hexagonal La2O3 in P-3m1, Co on La's site, charge 0, spin 2, about Cs symmetry, nucleus: O with 1 Co at 1.95 Å and 3 La at 2.48 to 2.53 Å, 1.95 Å from the atom with the most spin | r2SCAN on HSE06 geometries | eQV_zz/h at the ¹⁷O nucleus: -2.63 MHz | spin density integrated over the atom's Voronoi cell: 0.161 electrons
amorphous gallium-zinc oxide (1:5 Ga:Zn), O atom (bonded to 1 Ga and 3 Zn; 3.99 Å from the defect) at an O vacancy (charge 0; the missing O was bonded to 1 Ga and 3 Zn; nearest metals Ga at 1.5 Å, Zn at 1.6 Å, Zn at 2.7 Å, Zn at 2.8 Å and Zn at 3.1 Å) | HSE06 on r2SCAN geometries (remark: such values missed their lab check; a learned potential made the glass) | ¹⁷O QCC (C_Q): 2.69 MHz
amorphous indium-zinc oxide (1:2 In:Zn), O atom (neighbours Zn at 1.94 Å (which has 4 O), Zn at 1.98 Å (4 O), Zn at 2.02 Å (4 O), In at 2.13 Å (4 O); 2.59 Å from the defect) at an O vacancy holding two H (charge 0; as two H on metals; the missing O was bonded to 1 In and 3 Zn; nearest metals Zn at 1.8 Å, In at 1.8 Å, Zn at 2.2 Å, Zn at 2.7 Å and In at 3.2 Å) | HSE06 ΔSCF on r2SCAN geometries (remark: not checked against measurements; a learned potential made the glass) | O 1s XPS binding energy shift vs. the mean over O atoms in the defect-free film: 0.01 eV
HCl-mediated Zn–S bond scission in the ZnS model cluster Zn(OH)(H2O)2-SH in water, 3 further explicit waters, etchant at 1 mol/L, its parts already together, a path on which the metal first binds the new group | r2SCAN-D4/SMD//B3LYP-D4 (remark: this method missed its lab check; includes the metal's uptake of water; the metal may hold too few waters) | Gibbs free energy of association of the separated reactants into the reactant complex at 25 °C: -61.9 kJ mol⁻¹ | free energy of the Zn–Cl bond-forming transition state TS1 relative to the isolated reactants at 25 °C: -42.5 kJ mol⁻¹ | Gibbs free energy of the intermediate (bond intact, new non-water ligand on the metal) relative to the separated reactants at 25 °C: -75.6 kJ mol⁻¹ | Gibbs free energy change ΔG on going from the separated reactants to the second TS (Zn–S scission) at 25 °C: -12.2 kJ mol⁻¹ | relative Gibbs energy of the post-reaction complex (25 °C, separated reactants as zero): -32.9 kJ mol⁻¹
low-density amorphous InGaZnO4 (5.53 g/cm³), Zn atom (bonded to 4 O; 2.42 Å from the defect) at interstitial H (charge +1; as a hydroxyl; nearest metals Ga at 2.3 Å, Zn at 2.4 Å, Zn at 2.5 Å, Zn at 2.5 Å and Ga at 2.9 Å) | LAK on r2SCAN geometries (remark: such values missed their lab check; a learned potential made the glass) | QCC C_Q for Zn-67: -34.5 MHz
the reaction Ru(EtCp)(dmpd)* + H* → Ru(dmpd)* + EtCpH* on Ru(10-11), EtCpH: 1-ethylcyclopentadiene, dmpd: 2,4-dimethylpentadienyl | rev-vdW-DF2 (remark: this method missed its lab check; the path may rise further; only an estimate, as no saddle converged) | transition-state energy relative to the separately adsorbed reactants: 1.35 eV
splitting of surface-bound SiH3Cl into surface-bound SiH2Cl and H on the Co/Si-terminated (100) face of CoSi already carrying 8.5 adsorbed chlorine atoms per square nanometer, 1.17 nm² cell | harmonic transition-state theory on r2SCAN+rVV10//rev-vdW-DF2 (remark: the same calculation in rev-vdW-DF2 missed its lab check on clean surfaces' barriers; the surface itself rearranges; the layer rearranges into a higher form than its reference, and a lower one may exist; the slab's lower magnetic state isn't used) | common logarithm of the rate constant of the back reaction in s⁻¹ per site, at 300 °C and unit coverages: 9.0
monoclinic HfO2(-111), initially bare, with O replaced by S at 3.1 per nm², recoil ejection of S from the surface, kick along the outward normal to the S atom, which has 2 S-Hf bonds to the surface and is outermost, 1.31 nm² cell at 0 K | r2SCAN molecular dynamics (remark: not checked against measurements; from the kinematics of one elastic head-on hit from behind, so not a sputtering threshold) | lowest helium-ion bombardment energy capable of producing the threshold recoil: 19.7 eV | lowest neon-ion bombardment energy capable of producing the threshold recoil: 8.19 eV | lowest argon-ion bombardment energy capable of producing the threshold recoil: 7.86 eV | lowest krypton-ion bombardment energy capable of producing the threshold recoil: 9.70 eV | lowest xenon-ion bombardment energy capable of producing the threshold recoil: 12.3 eV | minimum electron kinetic energy needed to reach the recoil threshold: 103 keV
α-quartz SiO2 in P3_221, defect pair of the potassium interstitial and gallium substituting for silicon (K_i–Ga_Si), charge +1, spin 1/2, about C1 symmetry, nucleus: O with 1 Si at 1.69 Å and 1 Ga at 1.93 Å, with the most spin | PBEsol on HSE06 geometries (remark: HSE06, which gave the structure, may spread the hole too far) | ¹⁷O isotropic hyperfine coupling constant: -21.6 MHz | anisotropic ¹⁷O hyperfine coupling constant b (A∥ = a + 2b): -77.8 MHz | eQV_zz/h at the ¹⁷O nucleus: -6.16 MHz | spin density integrated over the atom's Voronoi cell: 0.507 electrons
diamond cubic Si in Fd-3m, Te on Si's site next to interstitial C, net spin 1 μB at charge +1 and 0 μB at charge 0 | HSE (remark: such values missed their lab check) | lattice relaxation energy in charge state +1, starting from the relaxed structure of charge state 0: 0.10 eV | Huang–Rhys factor in charge state +1, starting from the geometry of charge state 0: 3.8 | effective phonon energy ħΩ in charge state +1, along the +1/0 configuration coordinate: 27 meV | lattice relaxation energy in charge state 0, starting from the relaxed structure of charge state +1: 0.10 eV | Huang–Rhys factor in charge state 0, starting from the geometry of charge state +1: 3.7 | effective phonon energy ħΩ in charge state 0, along the +1/0 configuration coordinate: 27 meV
Zn hopping along the Ir/TiN coincidence interface (Ir(111) ∥ TiN(111), Ti-terminated), matched at 16:13 surface cells, rotated by 13.9°, TiN strained by 0.8% and 0.8% | RPBE (remark: the same calculation in r2SCAN missed its lab check; an idealized interface; metastable, as the host can rebuild around the defect) | Zn–V pair migration energy along [-101] (Ir sites): 2.33 eV | Zn–V pair migration energy along [1-21] (Ir sites): 2.33 eV
pristine (0001) facet of β-phase Si3N4, Cl atom (bonded to Si; Cl-Si 2.09 Å; one of 2 alike) of intact adsorbed Si2Cl6, coverage 0.67 per nm² | HSE06 ΔSCF on r2SCAN+rVV10 geometries (remark: not checked against measurements; the surface is metastable, as it has a lower form; partly dissociated, with a bond stretched by over 18%; at best metastable, as a reacted form is lower) | Cl 2p3/2 core-electron binding energy shift (ΔCEBE) relative to Cl bound to Si in an isolated Si2Cl6 molecule: -1.73 eV